Calculations on CaRu2GeAs (#107) with r2SCAN yield a formation energy of -0.67 eV per atom.
With r2SCAN+rVV10, we obtain for AuCu2Al (Pmmm) (remark: doubtful: it includes the strain energy of another functional's geometry) a formation energy of -0.19 eV per atom.
With MS-B86bl, we obtain for BaAgZnAs2 (#119) a formation energy of -0.55 eV per atom.
With MACE-MPA-0 (machine-learned potential), we obtain for AlBiSe2 (#15) a formation energy of -0.59 eV per atom.
Calculations on Zr2CdN (#63) with r2SCAN+rVV10 yield a formation energy of -1.15 eV per atom.
With MACE-MPA-0 (machine-learned potential), we obtain for Ga3AlPAs3 (#25) a formation energy of -0.41 eV per atom.
Calculations on CsRbLi2Te2 (#99) with r2SCAN+D3(BJ)-ATM yield a formation energy of -1.27 eV per atom.
Calculations on Mg3Te2Cl2 (#199) with PBEsol+D3 yield a formation energy of -1.38 eV per atom.
Calculations on Nb3Ga (#59) with HSE06 yield a formation energy of -0.17 eV per atom.
With r2SCAN, we obtain for Cs2Ga2SeTe3 (#5) a formation energy of -0.90 eV per atom.
Calculations on Be2Hg4TeSe5 (#8) with SevenNet-0 (machine-learned potential) yield a formation energy of -0.35 eV per atom.
Calculations on Li4CuNCl2 (#71) with MACE-MPA-0+D3(BJ) (machine-learned potential) yield a formation energy of -1.17 eV per atom.
Calculations on Zr2WSi6 (#21) with r2SCAN yield a formation energy of -0.41 eV per atom.
With MS1, we obtain for TaZr3CN3 (#25) a formation energy of -1.39 eV per atom.
Calculations on ZnPb4Se2Te3 (I-4m2) with PBEsol yield a formation energy of -0.20 eV per atom.
With PBEsol, we obtain for Mg4SiGeO8 (#156) a formation energy of -2.63 eV per atom.